We ran PBE on a sheet of NbS2Cl2 [#12] (number of layers: 2) and found that its electron affinity (EA) is 4.02 eV.

When the (11-20) ScGaAlN3 surface [#156] (t_film = 9.7 Å) is calculated with r2SCAN, the γ_surf is 1.66 J/m^2.

When AlInO3 [#155] is calculated with PBEsol, the elastic stiffness c44 is 82.98 GPa, the ω_max(Γ) of the simulation cell is 668.0 1/cm, the Voigt-Reuss-Hill Poisson ratio ν_VRH is 0.305, the polycrystalline longitudinal sound velocity is 7.346 km/s, the isotropic aggregate V_S is 3.891 km/s and the Debye characteristic temperature from elastic data is 589.6 K.

When the (110) 3C-silicon carbide surface [#216] (7.7 Å slab, dangling bonds saturated with H) is calculated with PBEsol, the centre-to-centre vertical distance between the film's highest and lowest atoms other than hydrogen is 6.135 Å and the closest contact distance among atoms other than hydrogen is 1.868 Å.

We ran r2SCAN+rVV10 on a sheet of ZrSnS4 and found that its electron affinity (EA) is 6.29 eV.

When a (110) film of TiNbRu2 (~9 Å thick, outermost Ru replaced by Pt) is calculated with PBE (remark: doubtful), the near-Fermi-level density of states (DOS, window half-width ≈ 0.2 eV) is 0.843 states/eV per atom.

When the (110) double perovskite Ba2LiOsO6 surface (t_film = 8.6 Å) is calculated with PBEsol, the near-Fermi-level density of states (DOS, window half-width ≈ 0.2 eV) is 0.482 states/eV per atom.

When the point defect C_N (site 4 of 6) in Ga2AlN3 [#8] (x_C = 8.33%) is calculated with PBE (remark: doubtful), the total spin magnetic moment of the cell is 0.125 μ_B and the largest on-site spin moment is 0.062 μ_B.

We ran PBEsol on the (11-20) CuPt-ordered In0.5Ga0.5Sb surface (t_film = 4.5 Å) and found that its γ_surf is 0.40 J/m^2.

We ran PBE on the (001) rutile iridium dioxide surface (t_film = 8.0 Å) and found that its average nearest-neighbour interatomic distance is 1.934 Å, its distance between the top and bottom atomic planes of the slab is 6.361 Å and its shortest nearest-neighbor distance is 1.898 Å.

We ran SCAN on the point defect H_i^0 in A15 Nb3Pb (32 atoms per supercell) and found that its near-Fermi-level density of states (DOS, window half-width ≈ 0.4 eV) is 0.987 states/eV per atom.

When the point defect V_N^0 (next to 1 Al and 3 Y) in Y2AlN3 [#146] (24 atoms per supercell) is calculated with rSCAN, the total spin magnetic moment of the cell is 1 μ_B and the largest on-site spin moment is 0.169 μ_B.